CuSi<sub>2</sub>N<sub>3</sub> (No. 36), gap: G0W0 by r2SCAN+rVV10 with the gap of G₀W₀@r2SCAN, with independent particles → maximum principal long-wavelength index of refraction 2.23, oscillator energy in the single-oscillator model of refractive index dispersion 8.4 eV
K2TeS2 (Cmc21) by r2SCAN, static, by perturbation theory → powder average of the second-order non-linear coefficient d at zero frequency 190.03 pm/V, maximum co-polarised NLO coefficient d in the static limit 314.15 pm/V
Al<sub>4</sub>Sc (No. 65) by r2SCAN, from the optical spectrum → plasma frequency ω<sub>p</sub> of the free electrons 4.91 eV
SnHfO<sub>4</sub>(010) (No. 65) by r²SCAN → IP 7.7 eV
SF<sub>7</sub>B (No. 197) by HSE → calculated VBM–CBM gap 7.9 eV
ZnCdS<sub>4</sub>(010) (No. 14) by r²SCAN → surface energy γ 0.3 J m⁻²
ScAuS<sub>2</sub> (No. 62) by r2SCANh, of the electrons alone, at long wavelengths → birefringence magnitude 0.378, optical index n 2.803
GdFeNi4 (Cmmm) by r²SCAN → ρ 9.02 g cm⁻³, energy relative to the most stable decomposition products -17 meV atom⁻¹, cohesive energy 4.82 eV/atom, density of states at the Fermi level 0.49 per eV per atom